{"compound": "initially bare TiN(100), with N replaced by 2 O at 8.4 per nm²", "system": "recoil ejection of O from the surface, kick along the outward normal to the O atom, which has 3 O-Ti bonds to the surface and lies 0.21 Å below the highest atom, 0.71 nm² cell at 0 K, one trajectory after a recoil of 11.51 eV", "method": "r2SCAN molecular dynamics", "sphere-integrated magnetic moment on the O after 48.95 fs [Bohr magnetons]": 1.18, "sphere-integrated magnetic moment on the O after 63.02 fs [Bohr magnetons]": 1.22}